| compound | symmetry | case | expt. | method | remark | result |
|---|---|---|---|---|---|---|
| Nb₄WCN₄ | P3m1 | - | - | r2SCAN | - | DOS near EF (about ±0.4 eV) 0.201 states/eV per atom |
| InGa₃Se₂S₂ | P3m1 | neutral missing S atom (next to 3 Ga), relative to the pure elements, supercell of 32 atoms | - | PBE | doubtful: it includes the strain energy of another functional's geometry | ΔEf 2.9 eV |
| GaVC₂ | P1 | Hg dopant on a Ga site (site 5 of 5), 1 out of 10 | - | PET-OMat-S (machine-learned potential) | - | substitution energy 2.6 eV |
| copper(II) oxide(101) surface | P4₂/mmc | slab thickness = 10.2 Å | - | MACE-MPA-0 (machine-learned potential) | - | surface energy γ 0.5 J m⁻² |
| MgZnAl4O8 | F-43m | neutral O vacancy (next to 3 Al and 1 Zn), 28-atom cell, from the pure elements | - | SevenNet-l3i5 (machine-learned potential) | - | ΔEf 6.2 eV |
| Pt2STe | R3m | - | - | PBE | - | calculated bandgap 0.0 eV |
| Ru2PtNi | Cm | (010) surface, 5.3 Å film | - | LDA | - | DOS near EF (about ±0.2 eV) 1.546 states/eV per atom |
| KSn2Br5 | I4/mcm | neutral Br vacancy (4-fold site), 32-atom cell | - | TPSS | - | total magnetic moment per cell 1 μB; maximum spin magnetic moment on a single atom 0.118 μB |
| rhombohedral BiAlO3 | R3c | - | - | PBE | - | ΔEf -2.1 eV/atom |
| calcium nitride fluoride | R3̄m | neutral missing N atom, relative to the pure elements, supercell of 28 atoms | - | SevenNet-0 (machine-learned potential) | - | ΔEf 2.9 eV |
| ordered In₀.₅Al₀.₅P(100) surface | Pmn2₁ | slab thickness = 6.0 Å | - | HSE06 | - | CBM depth below vacuum 4.1 eV |
| Mg2SiGeAs4 | I-4 | - | - | r2SCAN+rVV10 | - | direction-averaged hole mass mh (harmonic mean) 0.247 mₑ; alloy formation enthalpy from the I4̄2d parent compounds MgGeAs₂ and MgSiAs₂ -0.487 meV/atom |
| boron nitride | - | C dopant on a N site in a sheet, 1 out of 16 | - | PBEsol | - | total magnetic moment per cell 1 μB; maximum spin magnetic moment on a single atom 0.276 μB |
| ordered AlSe₀.₅S₀.₅ | - | neutral missing S atom in a sheet, 36 atoms per supercell | - | PBE | - | ionization energy 5.6 eV |
| hexagonal-diamond germanium(112̄0) surface | - | 16.2 Å thick hydrogen-passivated film | - | SCAN | doubtful: it includes the strain energy of another functional's geometry | surface energy referenced to the bulk and molecular H₂ 0.389 J m⁻² |
| delta′-dititanium nitride | I4₁/amd | - | - | PBE | - | DOS near EF (about ±0.2 eV) 0.438 states/eV per atom |
| HoS | Fm-3m | - | - | r2SCAN | - | DOS near EF (about ±0.2 eV) 1.609 states/eV per atom; Fermi velocity averaged over the Fermi surface 1.816 10⁵ m/s; spin polarisation near the Fermi level -82.31 %; maximum spin magnetic moment on a single atom 3.611 μB |
| PbSiC₂(112̄0) surface | R3m | slab thickness = 5.1 Å | - | PBEsol | - | calculated bandgap 0.0 eV |
| TaReSi₄(100) surface | C2/m | slab thickness = 7.9 Å | - | PBE | - | surface energy γ 2.0 J m⁻² |
| MgCd₂Se₃(101̄0) surface | P6₃mc | slab thickness = 11.3 Å | - | revPBE | - | ionization energy 5.8 eV |
| Li₄SrCaNb₄O₁₄ | Amm2 | - | - | r2SCAN+rVV10 | - | electron band mass 0.56 mₑ |
| ordered Sn₀.₃₇₅Ge₀.₆₂₅ | P4̄3m | neutral missing Sn atom, 32 atoms per supercell | - | optB88-vdW | - | DOS near EF (about ±0.4 eV) 0.288 states/eV per atom |
| LaCo₂Ge₂(101) surface | I4/mmm | slab thickness = 3.8 Å | - | PBE | - | DOS near EF (about ±0.2 eV) 0.472 states/eV per atom |
| WMoSSe₃ | Pmn2₁ | neutral missing Se atom (site 3 of 3), relative to the pure elements, supercell of 24 atoms | - | MACE-MPA-0 (machine-learned potential) | doubtful: it includes the strain energy of another functional's geometry | ΔEf 2.6 eV |
| hexagonal diamond (carbon) | - | - | C (diamond, Fd-3m): shear modulus = 533.4 GPa (isotropic average), Young's modulus = 1141 GPa (indenter tip) | Tersoff (force field) | - | shear modulus (VRH average) 572.3 GPa; aggregate Young's modulus Y (VRH) 1203 GPa; elastic modulus C11 1239 GPa; elastic modulus C12 81.61 GPa; elastic modulus C13 18.74 GPa; elastic modulus C33 1302 GPa |
| MoN | P63/mmc | neutral Mo vacancy (site 2 of 2), 32-atom cell, Mo-rich | - | PBE | doubtful: it includes the strain energy of another functional's geometry | ΔEf -0.5 eV |
| ordered Hf₀.₅Ti₀.₅Si(010) surface | P2₁/m | slab thickness = 3.7 Å | - | PBEsol | - | electron work function 4.2 eV |
| InAl2P2As | P3m1 | (11-20) surface, 10.0 Å film | - | PBEsol | - | ionization energy 5.4 eV |
| Bi₂TeSSe | Pm | - | - | MACE-MPA-0+D3(BJ) (machine-learned potential) | - | ΔEf -0.4 eV/atom |
| MoVS₂Te₂ | P6̄m2 | Cl dopant on a S site, 25% Cl substitution | - | PBE+D3(BJ) | - | DOS near EF (about ±0.4 eV) 0.652 states/eV per atom; spin polarisation near the Fermi level -6.60 %; total magnetic moment per cell 2.71 μB; maximum spin magnetic moment on a single atom 0.687 μB |
| body-centered tetragonal zinc(II) oxide | - | N dopant on an O site, 1 out of 16 | - | RPBE | - | total magnetic moment per cell 0.989 μB; maximum spin magnetic moment on a single atom 0.379 μB |
| GePbCSn | R3m | - | - | PBEsol | - | DOS near EF (about ±0.2 eV) 0.199 states/eV per atom |